Calculated properties

laitakarite (Bi4Se2S) (at 1.5 GPa) was studied in r²SCAN+D3(BJ), where its ΔV/V_0 equals -3.834 %. the potassium tin hafnium selenide K2SnHfSe4 in P2/m (+1.12% shear strain between [100] and [010]) was studied in DFT-r2SCAN, where its lowest zone-centre optic mode frequency (negative when imaginary) equals 51.90 cm-1. KTl2InBr4 in P2/m was studied in DFT-PBEsol, where its formation enthalpy equals -1.08 eV per atom. In2GaAsSb2 in P-4m2 was studied in SOGGA11, where its formation enthalpy equals -0.02 eV per atom. the barium lead tin sulfide Ba2Pb3SnS6 in C2 was studied in WC (remark: doubtful), where its harmonic mean of the directional hole effective masses equals 0.256 m₀. Within DFT-PBEsol, the lanthanum aluminum tantalum oxide LaAlTa2O8 in Cmmm is found to have a lowest zone-centre optic mode frequency (negative when imaginary) of -211.1 cm-1, an average high-frequency dielectric constant of 4.905 and a long-wavelength index of refraction (isotropic average) of 2.215. AlBP2 in P-4m2 (-1.5% uniaxial strain along [110], other dimensions held) was studied in PBEsol+D3(BJ), where its strain energy E_s equals 1.959 meV atom⁻¹ and its σ_uniaxial (tensile > 0) equals -2.660 GPa. the tin germanide Sn3Ge in C2/m was studied in DFT-HSE06, where its formation enthalpy equals 0.07 eV per atom. the sodium tin phosphide NaSnP in R3m was studied in DFT-PBEsol, where its lowest zone-centre optic mode frequency (negative when imaginary) equals 97.36 cm-1. ScSbGa2O6 in Pcc2 was studied in HLE17, where its harmonic mean of the directional hole effective masses equals 1.824 m₀. Within DFT-HSE06, AlGa3N3As in Cm is found to have a volume per atom of 13.6 Å³/atom. Within DFT-r2SCAN, Ga3Al3N5As in P3m1 is found to have an average DOS within approximately ±0.4 eV of the Fermi level of 0.090 states/eV per atom. Zn2SnSiAs4 in I-42m (-0.8% biaxial strain in the (001) plane) was studied in DFT-HSE06, where its a equals 5.665 Å, its lattice constant c equals 11.58 Å, its volumetric mass density equals 5.158 g/cm³, its average nearest-neighbor distance ⟨d_NN⟩ equals 2.422 Å, its d_min(Si–first shell) equals 2.370 Å and its longest Si–neighbour distance in the first coordination sphere equals 2.370 Å. Within PET-OMAD-S (machine-learned potential), half-Heusler MgPtSn is found to have a formation enthalpy of -0.67 eV per atom. InGa3AlSb5 in R3m was studied in WC, where its calculated band gap equals 0.00 eV. WPd4 intermetallic in I4/m (on the lattice of WNi4) was studied in DFT-PBEsol, where its ρ_ab (phonon-limited, 300 K) equals 9.351 μΩ cm, its e-ph resistivity at room temperature (I ∥ c) equals 8.528 μΩ cm, its EPC constant λ equals 0.203 and its conduction-electron mean free path at room temperature equals 12.63 nm. Within DFT-r2SCAN, the silver indium gallium fluoride Ag2InGaF6 in C2/m (remark: doubtful: two programs disagree under PBEsol) is found to have a harmonic mean of the directional hole effective masses of 1.236 m₀. Al2GeS in I-42d was studied in DFT-r2SCAN, where its volumetric mass density equals 3.009 g/cm³, its average nearest-neighbor distance ⟨d_NN⟩ equals 2.420 Å, its a equals 5.563 Å, its lattice constant c equals 11.32 Å and its ⟨d_NN⟩ (Al site, 4-fold coordination) equals 2.423 Å. Within PET-OMat-S (machine-learned potential), In5P3Sb2 in I-4m2 is found to have an elastic stiffness coefficient c44 of 32.26 GPa, a Poisson's ratio (Voigt–Reuss–Hill average) of 0.283, an empirically estimated Vickers hardness of 3.628 GPa, a longitudinal sound velocity v_l (polycrystalline) of 3.983 km/s, a polycrystalline shear wave velocity of 2.192 km/s and a Debye temperature Θ_D from the average sound velocity of 233.5 K. Within DFT-r2SCAN, the sodium cadmium zinc phosphide Na2CdZnP2 in P-6m2 is found to have a formation enthalpy of -0.43 eV per atom. KAg2PO3S in Cm (on the lattice of KNa2PO3S) was studied in DFT-r2SCAN, where its lowest zone-centre optic mode frequency (negative when imaginary) equals 25.61 cm-1, its average high-frequency dielectric constant equals 3.909 and its long-wavelength index of refraction (isotropic average) equals 1.977. Within r²SCAN+rVV10, MgGa2 intermetallic in R32 is found to have an average DOS within approximately ±0.2 eV of the Fermi level of 0.329 states/eV per atom. Within HISS, RhNiCu in P4mm is found to have a calculated band gap of 0.00 eV. Within optB88-vdW, NiCu3Ag2 intermetallic in P-3m1 is found to have a calculated band gap of 0.00 eV. WSnO4 in Pnna (+2.25% biaxial strain in the (100) plane, other dimensions held) was studied in DFT (LDA) (remark: doubtful: the cell may not be fully relaxed), where its calculated band gap equals 1.74 eV. In the lab, unstrained WSnO4 (α, orthorhombic, Pnna) shows a band gap of 1.7 eV. Within r²SCAN+D3(BJ)-ATM, FeB-type TiSi is found to have a volume per atom of 14.6 Å³/atom. MgScIrRh in F-43m was studied in PET-OMAD-S (machine-learned potential), where its Voigt–Reuss–Hill shear modulus equals 69.49 GPa, its isotropic Young's modulus in the Voigt–Reuss–Hill (VRH) scheme equals 179.9 GPa, its elastic stiffness coefficient c11 equals 224.2 GPa, its elastic stiffness coefficient c12 equals 106.6 GPa, its elastic stiffness coefficient c44 equals 77.70 GPa and its Poisson's ratio (Voigt–Reuss–Hill average) equals 0.294. Within GW (G0W0@r²SCAN), the rubidium lithium bismuth antimonide Rb4Li2BiSb in Amm2 is found to have a calculated minimum direct energy gap of 1.549 eV. the rubidium vanadium manganese fluoride Rb2VMnF6 in Fm-3m was studied in PBEsol+SOC, where its largest atomic spin magnetic moment equals 4.488 μ_B and its maximum absolute m_orb over all atomic sites equals 0.045 μ_B. Within DFT-PBEsol, SrAu3Ag2 in P6/mmm is found to have a formation enthalpy of -0.35 eV per atom. Within GW (G0W0@r²SCAN), chalcopyrite AgInTe2 is found to have a calculated band gap of 0.90 eV. As measured, it has a band gap of 0.96 eV (chalcopyrite). the tantalum ruthenium antimonide TaRuSb in F-43m (+3.6% uniaxial strain along [001]) was studied in PET-OMAD-S (machine-learned potential), where its strain energy E_s equals 12.24 meV atom⁻¹ and its σ_uniaxial (tensile > 0) equals 5.906 GPa.